Calculated properties

Compound  System  Method  Remark  net Rh GPC at 100 °C [atoms/nm²]  net Rh GPC at 200 °C [atoms/nm²]
thermal atomic layer deposition of Rh on Rh(100) using CpRh(CO)2 and H2O  doses: 10 Pa for 2 s then 100 Pa for 10 s, with 5 s purges  a mean-field microkinetic model on RPBE//rev-vdW-DF2 (worse than guessing on published processes)  this model missed its lab check; the precursor already loosens a ligand as it lands; the model has no sink for the precursor's carbon, so any that stays limits growth; saturation is unsure, as dense layers rebuild the surface; no growth of Rh, with solid C favoured; that may be false, as this functional puts deposition too far uphill  0.00  0.019